Computed values

LC-ωPBE-D3(BJ)/SMD//B3LYP-D4 predicts that hydrolysis of the In–P bond in the InP cluster model In(OH)<sub>2</sub>(H<sub>2</sub>O)-PH<sub>2</sub> by H2O in aqueous solution (pure-water hydrolysis, 4 explicit water molecules added) (remark: this method missed its lab check; the change with temperature is unreliable; the metal has fewer neighbors than in many solids, so may react far more easily than its film; the metal may hold too few waters; ωB97M-V's barriers on metals are below measured ones) has a log10 k (Eyring, per bond, k in s⁻¹, 80 °C, pure water) of 0.1 and a log10 k (Eyring, per bond, k in s⁻¹, 160 °C, pure water) of 0.4.
PBEsol (partly with r2SCAN force constants) + T-matrix predicts that interstitial Si in β-Ga2O3 in C2/m (charge +4) (remark: not checked against measurements; the defect's scattering is probably a little low; a charged defect's resonance can depend on the cell's size; rough, as a distortion around the defect is nearly unstable) has a minimum resonant phonon-scattering frequency, sharp or broad, from the phase shifts δ(ω) of 1.1 THz.
DFT-r2SCAN gives a vacancy–F defect pair (Va<sub>O</sub>–F<sub>O</sub>) in cubic Sc<sub>2</sub>O<sub>3</sub> in Ia-3 (defect charge of +1) (remark: leaves out electrons in basins with no nucleus) a QTAIM charge of a single O atom 4.2 Å away from the defect centre of -1.39 e, a QTAIM charge of a single O atom 4.5 Å away from the defect centre of -1.37 e and a QTAIM charge of a single O atom 5.6 Å away from the defect centre of -1.37 e.
optB86b-vdW on r2SCAN geometries predicts that vacancy-mediated Bi diffusion in hexagonal NbN in P-6m2 (substitutional on the Nb site, paired with V_Nb) (remark: the same calculation in r2SCAN missed its lab check) has an activation energy of diffusion at a fixed vacancy concentration of 2.50 eV.
rev-vdW-DF2 predicts that the reaction MoH2Cp2* + O* → MoH2(cyclo[CCHCHCHCH])(Cp)* + OH* on Mo(110) precovered with 6.8 O per nm² (slab area 1.75 × 10⁻¹⁴ cm² per cell) (remark: this method missed its lab check on clean surfaces' barriers; an adsorbate's ring lies on the surface, and has nearly left its metal) has an E<sub>a</sub> relative to separately adsorbed reactants of 1.54 eV.
r2SCAN+rVV10//rev-vdW-DF2 gives Co(TMEDA)Cl<sub>2</sub>* + SiH<sub>3</sub>* → Co(TMEDA)Cl* + SiH<sub>3</sub>Cl* on Si-terminated CoSi<sub>2</sub>(111) (tmeda: tetramethylethylenediamine) (remark: this method puts whole depositions too far uphill) an energy change of the surface reaction, each species adsorbed on its own of 0.92 eV.
transition-state theory with Eckart tunneling on r2SCAN-D4//ωB97X-D3(BJ) gives the reaction of AlH(CH<sub>3</sub>)<sub>2</sub> with CH<sub>3</sub>CH<sub>2</sub>OH to form Al(CH<sub>3</sub>CH<sub>2</sub>O)(CH<sub>3</sub>)<sub>2</sub> and H<sub>2</sub> in the gas phase (remark: the same calculation in ωB97M-V missed its lab check on rates; overstated, as the saddle lies below the reactants) a common logarithm of the high-pressure limiting rate coefficient in cm³ molecule⁻¹ s⁻¹ at 100 °C of -9.4, a common logarithm of the high-pressure limiting rate coefficient in cm³ molecule⁻¹ s⁻¹ at 200 °C of -9.5, a common logarithm of the high-pressure limiting rate coefficient in cm³ molecule⁻¹ s⁻¹ at 300 °C of -10.1 and a common logarithm of the high-pressure limiting rate coefficient in cm³ molecule⁻¹ s⁻¹ at 400 °C of -10.7.
LAK on r2SCAN+rVV10 geometries predicts that 2H-WS2 (P63/mmc) with Cl on 2.08% of the S sites (7.7×10²⁰ cm⁻³) (bulk layered crystal, periodic array of neutral dopants, at the undoped r2SCAN+rVV10 lattice, site symmetry 3m, no spin-orbit coupling) (remark: not checked against measurements; another form is close in energy, and other methods may prefer it; its carriers are neither clearly free nor bound) has a Cl character at the bottom of the conduction band of 1.5 % and a minority-minus-majority spin splitting of the conduction band minimum (CBM) of 0.052 eV.
rev-vdW-DF2 gives atomic H adsorbed on Al-terminated γ-TiAl(110) precovered with 17.5 Al per nm² (1.37 nm² cell) (remark: this method missed its lab check on clean surfaces) a ΔE<sub>f</sub> (vs. H<sub>2</sub>(g)) of -0.08 eV and an adsorption energy penalty vs. the clean surface (positive = weaker binding) of 0.49 eV.
DFT-PBEsol gives a (001) superlattice of rock-salt MgO and BeO (2 and 1 cation planes in turn, stress-free, space group Cm, pseudocubic axes a ≤ b) (remark: the same calculation in PBEsol on the r2SCAN+rVV10 structure missed its lab check; the rock-salt cell is probably only metastable; functionals give different forms of the rock-salt cell) an ε<sub>∞</sub> along a of 3.16, a bb component of the electronic dielectric tensor of 3.16 and a high-frequency dielectric constant along c of 3.20.
ωB97M-V//ωB97X-D3(BJ) predicts that the gas-phase dissociation MnCp(CO)2(CNMe)⁺ → Mn(CO)2(CNMe) + Cp⁺ (CNMe: methyl isocyanide) (remark: not checked against measurements; the double hybrid and the other functionals disagree) has a dissociation energy at 0 K of 6.32 eV.
binary-encounter-Bethe (BEB) theory on G0W0 levels//ωB97X-D3(BJ) predicts that gaseous BHMe2 (name: dimethylborane) (remark: not checked against measurements) has an electron kinetic energy at the ionisation cross-section peak (E<sub>peak</sub>) of 71 eV.